HSE06 hybrid DFT run on rhombohedral Pd2Co7La3 (R-3m, No. 166) (remark: doubtful) finished: E_f = -0.29 eV atom⁻¹